## ZrIn6 in #225
r2SCAN results
remark: metallic, and in good metals electrons carry most of the heat
electronic thermal conductivity by Wiedemann Franz at 300 K: 19 W/(m K)
bulk over shear modulus: 2.54
longitudinal sound speed: 3.57 km/s
transverse sound speed: 1.81 km/s
mean sound speed: 2.03 km/s
Debye temperature: 207 K
minimum lattice thermal conductivity: 0.47 W/(m K)

## ScZrTi2P2 in #107
r2SCAN results
remark: metallic, and in good metals electrons carry most of the heat
electronic thermal conductivity by Wiedemann Franz at 300 K: 23 W/(m K)
bulk over shear modulus: 1.56
longitudinal sound speed: 7.26 km/s
transverse sound speed: 4.27 km/s
mean sound speed: 4.73 km/s
Debye temperature: 553 K
minimum lattice thermal conductivity: 1.4 W/(m K)

## HoRh3B2 in #191
r2SCAN results
remark: metallic, and in good metals electrons carry most of the heat
electronic thermal conductivity by Wiedemann Franz at 300 K: 22 W/(m K)
bulk over shear modulus: 1.99
longitudinal sound speed: 6.01 km/s
transverse sound speed: 3.30 km/s
mean sound speed: 3.68 km/s
Debye temperature: 466 K
minimum lattice thermal conductivity: 1.3 W/(m K)

## SrAgAl6 in #123
r2SCAN results
remark: metallic, and in good metals electrons carry most of the heat
electronic thermal conductivity by Wiedemann Franz at 300 K: 41 W/(m K)
bulk over shear modulus: 2.05
longitudinal sound speed: 5.53 km/s
transverse sound speed: 3.00 km/s
mean sound speed: 3.35 km/s
Debye temperature: 364 K
minimum lattice thermal conductivity: 0.85 W/(m K)

## MAX-phase Mo2GaC
r2SCAN results
remark: metallic, and in good metals electrons carry most of the heat
electronic thermal conductivity by Wiedemann Franz at 300 K: 23 W/(m K)
bulk over shear modulus: 2.01
longitudinal sound speed: 6.29 km/s
transverse sound speed: 3.44 km/s
mean sound speed: 3.83 km/s
Debye temperature: 482 K
minimum lattice thermal conductivity: 1.3 W/(m K)

## TiMnCo2 in #123
r2SCAN results
remark: metallic, and in good metals electrons carry most of the heat
electronic thermal conductivity by Wiedemann Franz at 300 K (PBEsol): 49 W/(m K)
bulk over shear modulus: 1.57
longitudinal sound speed: 6.53 km/s
transverse sound speed: 3.83 km/s
mean sound speed: 4.25 km/s
Debye temperature: 545 K
minimum lattice thermal conductivity: 1.5 W/(m K)

## La4RhIn12 in #229
r2SCAN results
remark: metallic, and in good metals electrons carry most of the heat
electronic thermal conductivity by Wiedemann Franz at 300 K: 25 W/(m K)
bulk over shear modulus: 1.58
longitudinal sound speed: 3.90 km/s
transverse sound speed: 2.28 km/s
mean sound speed: 2.53 km/s
Debye temperature: 255 K
minimum lattice thermal conductivity: 0.54 W/(m K)

## LaAuGaAl2 in Imm2
r2SCAN results
remark: metallic, and in good metals electrons carry most of the heat
electronic thermal conductivity by Wiedemann Franz at 300 K: 42 W/(m K)
bulk over shear modulus: 1.89
longitudinal sound speed: 4.58 km/s
transverse sound speed: 2.55 km/s
mean sound speed: 2.84 km/s
Debye temperature: 308 K
minimum lattice thermal conductivity: 0.71 W/(m K)